Crystal	Symmetry	System	Theory	Remark	ΔEf [eV]
Ti8Ru3Pd	P4/mmm	neutral Ru-site vacancy (site 2 of 2), 48-atom supercell, elemental reference states	GGA-PBEsol	-	2.78
Cd2OS	P3m1	neutral S-site vacancy, 36-atom supercell, elemental reference states	r²SCAN	-	1.51
TbRuGa3	Pm-3m	neutral Ru vacancy, 30-atom cell, from the pure elements	GGA-PBEsol	-	2.25
TiPdNi4	F-43m	neutral Pd-on-Ti antisite defect, 24-atom supercell, elemental reference states	GGA-PBEsol	-	2.42
Pb2Sn4Se5Te	P3m1	neutral Se-site vacancy (site 4 of 5), 36-atom supercell, elemental reference states	r²SCAN	doubtful: the cells may differ in a second way, such as a distortion that only some of them made, so their differences needn't come from the stated change	2.34
Ba2ZrTiO6	P4mm	neutral Ba-site vacancy, 30-atom supercell, elemental reference states	GGA-PBEsol	doubtful: it relaxed to a cell whose proportions differ from the given one's by over 8%	9.02
Pd2CuIn	I4/mmm	neutral Pd-on-Cu antisite, 32-atom cell, from the pure elements	r2SCAN+SOC	doubtful: it includes the strain energy of another functional's geometry	-0.33
Ba2Zn4InGe3	P-4m2	neutral N in an interstitial position, 30-atom supercell, elemental reference states	r2SCAN+SOC	doubtful: it includes the strain energy of another functional's geometry	0.76
La8As3PSe4	R-3m	neutral P-on-As antisite defect, 32-atom supercell, elemental reference states	HSE	doubtful: it includes the strain energy of another functional's geometry	-0.04
Ti2Co	I4/mcm	neutral Co-site vacancy, Co-rich case, periodic cell with 24 atoms	DFT-LDA	doubtful: it includes the strain energy of another functional's geometry	2.58
La9In3C2	P-3m1	neutral N in an interstitial position, 28-atom supercell, elemental reference states	r2SCAN+SOC	-	-3.43
Ga2Al	P4/mmm	neutral Ga-on-Al antisite defect, Ga-rich case, periodic cell with 54 atoms	DFT-LDA	doubtful: it includes the strain energy of another functional's geometry	0.31
KMgH9C2O10	P-1	neutral O vacancy (site 4 of 5), 46-atom cell, from the pure elements	GGA-PBEsol	-	4.74
Mo2S3Se	R3m	neutral Mo-site vacancy (site 2 of 4), 36-atom supercell, elemental reference states	optB86b-vdW	doubtful: it includes the strain energy of another functional's geometry	5.54
RbLiCd3O4	Cm	neutral O vacancy (site 1 of 4), 27-atom cell, from the pure elements	r²SCAN	-	3.18
Ga5AlAs2Sb4	Pmm2	neutral Cu in an interstitial position, 24-atom supercell, elemental reference states	WC	doubtful: it includes the strain energy of another functional's geometry	1.55
Sc3NiGa3Si2	P31m	neutral Ga-on-Si antisite defect, 27-atom supercell, elemental reference states	PET-OMat-S (machine-learned potential)	-	0.12
Sc4RuCo	I422	neutral Co-site vacancy, 24-atom supercell, elemental reference states	r²SCAN	-	1.13
WCr2PtN	P4/mmm	neutral Cr-on-W antisite defect, 40-atom supercell, elemental reference states	r²SCAN	-	-1.08
NaTi5Se8	C2/m	neutral Se vacancy (site 3 of 4), 28-atom cell, from the pure elements	GGA-PBEsol	-	3.35
RuIrCu2Al8	C222	neutral Cu-site vacancy (next to 8 Al and 2 Ru), 36-atom supercell, elemental reference states	GGA-PBEsol	-	1.21
Rh7Ga	Fm-3m	neutral B in an interstitial position, Ga-rich case, periodic cell with 32 atoms	r2SCAN+SOC	doubtful	0.27
Ga2Al3	R-3m	neutral Al-site vacancy (next to 6 Al and 6 Ga), Al-rich case, periodic cell with 65 atoms	GGA-PBEsol	-	0.30
K2TaSnO6	Fm-3m	neutral O-site vacancy, 30-atom supercell, elemental reference states	HSE	doubtful: it includes the strain energy of another functional's geometry	-1.89
MgZn6Te7	R3m	neutral Zn-site vacancy (site 2 of 6), 42-atom supercell, elemental reference states	r²SCAN	-	2.77
AgIn5S4Se4	P-42m	neutral In vacancy (next to 4 S), 28-atom cell, from the pure elements	PET-OMat-S (machine-learned potential)	-	3.73
CsRbTeF6	P3	neutral F-site vacancy (4-fold site), 27-atom supercell, elemental reference states	HSE	-	4.01
Y6RuSb2	P-62m	neutral Y-site vacancy (12-fold site), 27-atom supercell, elemental reference states	GGA-PBEsol	-	2.23
YZrMo4	F-43m	neutral Y-site vacancy, 24-atom supercell, elemental reference states	DFT-LDA	doubtful: it includes the strain energy of another functional's geometry	5.51
Ta3WSe8	Cm	neutral Se-site vacancy (site 8 of 8), 36-atom supercell, elemental reference states	HSE06+D3(BJ)	doubtful: it includes the strain energy of another functional's geometry	2.90
HfPt3S3Se5	Cm	neutral Pt vacancy (site 2 of 3), 24-atom cell, from the pure elements	PET-OMat-S (machine-learned potential)	doubtful: it includes the strain energy of another functional's geometry	3.09
SnGe4SiN8	F-43m	neutral Ge-on-N antisite defect (next to 3 Ge and 1 Si), 28-atom supercell, elemental reference states	OFR2	doubtful: it includes the strain energy of another functional's geometry	5.81